With r2SCAN, we obtain for the (101) surface of CoPd5Si2 (Pmc21) a surface energy of 1.6 J/m².
With r²SCAN+DMFT at 600 K with a fixed double counting, paramagnetic, we obtain for Mn4NiRhGaSi (Pmm2) (double counting: fixed, kelvin: 600) a paramagnet's gap by DMFT of 0.0 eV and a largest instantaneous local moment along one axis by DMFT of 3.34 μB.
With r²SCAN+rVV10, we obtain for GeTaSe$_{4}$ (C2/m) a density of 6.25 g/cm³, an energy above competing phases of 99 meV/atom, a cohesive energy of 4.39 eV/atom and a states at Fermi level of 0.39 per eV per atom.
With HSE06+D3, we obtain for (H$_{3}$O)Fe$_{2}$O(AsF$_{5}$)(AsF$_{6}$)$_{3}$F$_{2}$ (C2/m) a largest atomic moment of 3.77 μB, a magnetisation of 0.00 T and a lead of parallel spins over the best other order of -228 meV per magnetic atom.